Calculated properties

Si2CN4 [Aea2, #41], carbon-site vanadium by DFT (r2SCAN) -> Bader charge on V for defect charge state q = +2 1.94 e, Bader charge on V for defect charge state q = +1 1.92 e, Bader charge on V for defect charge state q = 0 1.73 e, Bader charge on V for defect charge state q = -2 1.69 e, Bader charge on V for defect charge state q = -3 1.84 e